First-principles data

At the PET-OMat-S (machine-learned potential) level, TaWNb2Si4P4 (I4mm) shows a shear modulus (Hill average) of 116.9 GPa, a Young's modulus (Hill average) of 286.9 GPa, an elastic constant C11 of 366.4 GPa, an elastic constant C12 of 53.30 GPa, an elastic constant C13 of 85.89 GPa and an elastic constant C33 of 399.3 GPa.